DFT results

* 4H-SiC, Ge dopant on a C site (Ge<sub>C</sub>), 4H phase, h site of the C sublattice, +2 charge state, spin moment 2 μ<sub>B</sub>: HSE (remark: its small supercell probably lowers the symmetry; rough, as its electronic state depends on the k-points; the force constants are rough) smallest eigenvalue of the on-site force-constant matrix of Ge 13.2 eV/Å², intermediate principal value of the onsite force-constant tensor Φ<sub>ii</sub> of the germanium atom 16.5 eV/Å², on-site spring constant k<sub>max</sub> of germanium in the direction of greatest stiffness 27.7 eV/Å²